r²SCAN+rVV10 gives Zr(NEtMe)4 adsorbed on bare C54-TiSi2(001) (coverage 0.64 per nm², intact) (remark: the thin slab distorts; the surface is metastable, as it has a lower form) a shortest bond from adsorbate C to surface Ti of 2.73 Å, a largest Δd(Zr-N) on adsorption of 0.367 Å, a largest Δd(C-N) on adsorption of 0.039 Å and a largest Δd(C-H) on adsorption of -0.017 Å.

rev-vdW-DF2 gives SiMe4 adsorbed on bare TiN(111), ending in Ti (not dissociated, surface concentration 1.08E14 cm-2) (remark: at best metastable, as a reacted form is lower in r2SCAN+rVV10) a shortest bond from adsorbate C to surface Ti of 2.50 Å.